Simulation summary

formula & symmetry & system & theory & remark & result \\
\hline
monoclinic HfO2 & P21/c & La on Hf's site, net spin 2 μB at charge +1 and 1 μB at charge 0 & hybrid DFT (HSE06) & the same atoms are lower as another defect; the host also self-traps holes; from an extrapolated curve; such barriers missed their lab check, and real ones can be far lower & classical barrier for hole capture at charge state 0 (configuration-coordinate diagram) 0.14 eV; activation barrier for capture of a hole at charge 0, Marcus model 0.17 eV \\
diamond cubic Si & Fd-3m & Te on Si's site next to a vacancy of Si, net spin 1 μB at charge -1 and 0 μB at charge -2 & HISS & it has rearranged away from the named sites; one vibration describes it poorly; the carrier changes its orbital on the way; such barriers missed their lab check, and real ones can be far lower & classical e⁻ capture barrier (CCD curve crossing, q$_{initial}$ = -1) 0.09 eV; non-radiative electron-capture barrier by Marcus theory, starting from charge state -1 0.07 eV; activation barrier for capture of a hole at charge -2, Marcus model 0.84 eV \\